At the PBEsol level, one W adatom at the A step of Ru(0001), the step with a square microfacet (remark: the adatom is metastable, as it's lower once it enters or rearranges the surface) shows a dNN(Ru) at the step foot of 2.40 Å, a QTAIM charge at the foot of the step of 0.56 e and an absolute value of the Hirshfeld magnetic moment at the step's foot of 0.00 μ_B.